Calculated properties

Q: What does a mean-field microkinetic model on rev-vdW-DF2 (worse than guessing on published processes) give for thermal (plasma-free) ALD of Mo on Mo(111), MoCl4 + Si2H6 chemistry (doses: 10 Pa for 2 s then 100 Pa for 10 s, with 5 s purges) (remark: this model missed its lab check; some by-products' volatility is assumed; by-products leave only because the model's crowding weakens their binding; self-limited growth)?
A: The net Mo growth per cycle (400 °C) is 9.1 atoms/nm².

Task: estimate the LAK on r2SCAN geometries result for F-doped anatase TiO2 (I41/amd) with 3.12% of the O sites substituted (1.8×10²¹ cm⁻³) (neutral dopants in a periodic supercell, undoped r2SCAN lattice parameters, without SOC) (remark: the same calculation in HSE06 missed its lab check).
Answer: Fermi level above the valence band edge 3.301 eV, optical effective mass of the electrons 1.20 m_e and unscreened plasma energy 1.45 eV

Task: estimate the rev-vdW-DF2 result for the band of the symmetric Si-H stretch of SiH2 bonded to Cl and O (one mode per cell) at the reacting site after the step O-SiMe3* + SiH2Cl2 → O-SiH2Cl* + SiMe3Cl (earlier: SiMe3(NMe2) binds at O-H and loses NMe2 as HNMe2) on hydroxylated α-cristobalite SiO2(101) (single silanols, 4.9 OH/nm²) (simulation cell of 1.6 nm²) (remark: such values missed their lab check in r2SCAN+rVV10; the product may have lower forms).
Answer: harmonic wavenumber 2194 cm-1

Task: estimate the hybrid DFT (HSE06) result for an O vacancy with added NH near the a-HfO2/a-SiO2 interface (z = 1.2 Å into amorphous HfO2, with z = 0 at interface 1) (remark: one site in one model; the passivant doesn't stay bonded at the defect).
Answer: net spin moment (charge state +3) 1 μB and largest Hirshfeld spin of one atom, on N (charge state +3) 0.64 μB